Calculated properties

[PBE+D3(BJ)] tantalum disulfide, 2D sheet, two layers, turned 180°, S over S: mean density of states in a window of roughly ±0.2 eV centred on EF = 0.743 states/eV per atom, interlayer binding energy Eb of the two sheets = 0.365 J m-2
[EAM (force field)] Fe2Co2PdPtNi2 in R3m, 2 + 2 superlattice: cell volume per atom = 12 Å³ per atom
[MACE-MPA-0 (machine-learned potential)] HfZrCN in P-6m2, 2 + 2 superlattice: C44 = 103.1 GPa, isotropic Poisson ratio (VRH) = 0.262, polycrystalline longitudinal elastic wave velocity vl = 6.510 km/s, transverse elastic wave velocity in the polycrystal = 3.699 km/s, ΘD (elastic) = 527.1 K
[MACE-MPA-0+D3(BJ) (machine-learned potential)] NiClBr, 2D sheet, two layers, turned 180°, Cl over Br: interlayer binding energy Eb of the two sheets = 0.177 J m-2
[r2SCAN] Ga4PAsBiSb in Cm, 2 + 2 superlattice (remark: doubtful: the k-mesh, or the interpolation on it, may be too coarse): mean density of states in a window of roughly ±0.4 eV centred on EF = 0.057 states/eV per atom
[PET-OMat-S (machine-learned potential)] CsRbSe in P4/nmm, 3 + 3 superlattice: cell volume per atom = 48 Å³ per atom
[MACE-MPA-0 (machine-learned potential)] thallium(I) oxide, 2D sheet, two layers, parallel, Tl over Tl: interlayer binding energy Eb of the two sheets = 0.021 J m-2
[PBEsol+D3(BJ)] bismuth sulfide, 2D sheet, two layers, parallel, S over a deeper S: IP = 5.8 eV
[r2SCAN+D3(BJ)-ATM] ZrSeTe in C2/m: mean density of states in a window of roughly ±0.4 eV centred on EF = 0.174 states/eV per atom
[PW91] yttrium tantalate in P21: CBM effective mass = 1.60 m_0
[PBE] tetragonal molybdenum disilicide: mean density of states in a window of roughly ±0.4 eV centred on EF = 0.125 states/eV per atom
[r2SCAN+D3(BJ)] Cd2PCl, 2D sheet (remark: doubtful): IP = 4.4 eV